Computed values

Task: estimate the r2SCAN+rVV10 result for lanthanum rhodium arsenide (LaRhAs) (P4/nmm, No. 129).
Answer: maximum on-site magnetic moment 0.54 μB, J_s 0.17 T, absolute value of the spin polarization at E_F 11 % and energy of the lowest non-ferromagnetic order relative to the ferromagnetic state 14 meV per magnetic atom

Task: estimate the r2SCAN+rVV10 result for CaHf4C3Bi2 (P-3m1, No. 164) (remark: the magnetic order is undecided).
Answer: maximum on-site magnetic moment 0.39 μB, J_s 0.06 T, absolute value of the spin polarization at E_F 15 % and energy of the lowest non-ferromagnetic order relative to the ferromagnetic state 1.5 meV per magnetic atom

Q: What does r2SCAN give for Ba3Gd2Lu2O9 (R3)?
A: The maximum on-site magnetic moment is 6.83 μB, the J_s is 0.00 T and the energy of the lowest non-ferromagnetic order relative to the ferromagnetic state is -4 meV per magnetic atom.

Task: estimate the r2SCAN+rVV10 result for barium thorium nitride (Ba2ThN2) (P-3m1, No. 164) (remark: the magnetic order is undecided).
Answer: maximum on-site magnetic moment 0.26 μB, J_s 0.01 T, absolute value of the spin polarization at E_F 23 % and energy of the lowest non-ferromagnetic order relative to the ferromagnetic state 1.5 meV per magnetic atom

Task: estimate the PBE result for CoBe intermetallic (Pm-3m, No. 221).
Answer: maximum on-site magnetic moment 0.40 μB, J_s 0.25 T, absolute value of the spin polarization at E_F 59 % and energy of the lowest non-ferromagnetic order relative to the ferromagnetic state 8.6 meV per magnetic atom

Task: estimate the r2SCAN result for BaRh2 intermetallic (Imma, No. 74).
Answer: maximum on-site magnetic moment 0.69 μB, J_s 0.23 T, absolute value of the spin polarization at E_F 2 % and energy of the lowest non-ferromagnetic order relative to the ferromagnetic state 11 meV per magnetic atom

Q: What does r2SCAN+rVV10 give for ZrTeI (Pmn21, No. 31)?
A: The maximum on-site magnetic moment is 0.09 μB, the J_s is 0.01 T and the absolute value of the spin polarization at E_F is 45 %.

Q: What does r2SCAN give for niobium cobalt arsenide (NbCoAs) (Pnma, No. 62)?
A: The maximum on-site magnetic moment is 0.84 μB, the J_s is 0.23 T, the absolute value of the spin polarization at E_F is 6 % and the energy of the lowest non-ferromagnetic order relative to the ferromagnetic state is 23 meV per magnetic atom.

Task: estimate the r2SCAN+U result for bismuth manganese oxide (BiMn2O6) (C2/m, No. 12) (remark: the magnetic order is undecided).
Answer: maximum on-site magnetic moment 2.57 μB, J_s 0.64 T, absolute value of the spin polarization at E_F 17 % and energy of the lowest non-ferromagnetic order relative to the ferromagnetic state 0.0 meV per magnetic atom

Q: What does r2SCAN give for U2SbAs3 (P-4m2, No. 115)?
A: The maximum on-site magnetic moment is 2.00 μB, the J_s is 0.00 T, the absolute value of the spin polarization at E_F is 0.0 % and the energy of the lowest non-ferromagnetic order relative to the ferromagnetic state is -22 meV per magnetic atom.

Q: What does r2SCAN give for CaNi4Cd2 intermetallic (P42/mnm, No. 136) (remark: the magnetic order is undecided)?
A: The maximum on-site magnetic moment is 0.32 μB, the J_s is 0.00 T, the absolute value of the spin polarization at E_F is 0.0 % and the energy of the lowest non-ferromagnetic order relative to the ferromagnetic state is -2.9 meV per magnetic atom.

Task: estimate the r2SCAN+rVV10 result for scandium lead hydride (Sc3PbH) (Pm-3m, No. 221).
Answer: maximum on-site magnetic moment 0.49 μB, J_s 0.42 T, absolute value of the spin polarization at E_F 38 % and energy of the lowest non-ferromagnetic order relative to the ferromagnetic state 40 meV per magnetic atom

Task: estimate the r2SCAN result for DyTi2Ga4 intermetallic (I4/mmm, No. 139) (remark: 4f moments left out).
Answer: maximum on-site magnetic moment 0.71 μB, J_s 0.00 T, absolute value of the spin polarization at E_F 0.0 % and energy of the lowest non-ferromagnetic order relative to the ferromagnetic state -11 meV per magnetic atom

Task: estimate the r2SCAN result for UNi5 (F-43m).
Answer: maximum on-site magnetic moment 0.81 μB, J_s 0.02 T, absolute value of the spin polarization at E_F 68 % and energy of the lowest non-ferromagnetic order relative to the ferromagnetic state 11 meV per magnetic atom

Q: What does r2SCAN give for gadolinium beryllium oxide (Gd2Be2O5) (C2/c, No. 15)?
A: The maximum on-site magnetic moment is 6.85 μB, the J_s is 0.00 T and the energy of the lowest non-ferromagnetic order relative to the ferromagnetic state is -3 meV per magnetic atom.

Task: estimate the r2SCAN result for magnesium tantalum nitride (MgTaN2) (P63/mmc, No. 194) (remark: the magnetic order is undecided).
Answer: maximum on-site magnetic moment 0.25 μB, J_s 0.20 T, absolute value of the spin polarization at E_F 61 % and energy of the lowest non-ferromagnetic order relative to the ferromagnetic state 0.0 meV per magnetic atom

Q: What does HSE06+D3 give for gadolinium tin iodide (Gd2SnI2) (P-3m1, No. 164)?
A: The maximum on-site magnetic moment is 7.10 μB, the J_s is 0.00 T and the energy of the lowest non-ferromagnetic order relative to the ferromagnetic state is -15 meV per magnetic atom.

Q: What does r2SCAN+U give for lithium manganate (P2/m, No. 10)?
A: The maximum on-site magnetic moment is 3.26 μB, the J_s is 0.00 T and the energy of the lowest non-ferromagnetic order relative to the ferromagnetic state is -26 meV per magnetic atom.

Task: estimate the r2SCAN result for Ni2FeTe2 (P21/m).
Answer: maximum on-site magnetic moment 3.10 μB, J_s 0.00 T, absolute value of the spin polarization at E_F 0.0 % and energy of the lowest non-ferromagnetic order relative to the ferromagnetic state -23 meV per magnetic atom

Task: estimate the r2SCAN result for Ru6SiP2 (P-62m, No. 189).
Answer: maximum on-site magnetic moment 0.42 μB, J_s 0.16 T, absolute value of the spin polarization at E_F 3 % and energy of the lowest non-ferromagnetic order relative to the ferromagnetic state 8.6 meV per magnetic atom

Q: What does r2SCAN give for lanthanum aluminum silicide (La2AlSi2) (Cmcm, No. 63)?
A: The maximum on-site magnetic moment is 0.20 μB, the J_s is 0.06 T, the absolute value of the spin polarization at E_F is 10 % and the energy of the lowest non-ferromagnetic order relative to the ferromagnetic state is 4 meV per magnetic atom.

Q: What does r2SCAN give for molybdenum iridium silicide (MoIrSi) (Pnma, No. 62)?
A: The maximum on-site magnetic moment is 0.61 μB, the J_s is 0.00 T, the absolute value of the spin polarization at E_F is 0.0 % and the energy of the lowest non-ferromagnetic order relative to the ferromagnetic state is -10 meV per magnetic atom.

Task: estimate the r2SCAN result for calcium manganese iridium silicide (Ca2MnIrSi2) (P4/nmm, No. 129).
Answer: maximum on-site magnetic moment 3.70 μB, J_s 0.00 T, absolute value of the spin polarization at E_F 0.0 % and energy of the lowest non-ferromagnetic order relative to the ferromagnetic state -283 meV per magnetic atom

Q: What does r2SCAN give for Pb2Sb2O7 (Fd-3m)?
A: The maximum on-site magnetic moment is 0.13 μB, the J_s is 0.01 T, the absolute value of the spin polarization at E_F is 89 % and the energy of the lowest non-ferromagnetic order relative to the ferromagnetic state is 6 meV per magnetic atom.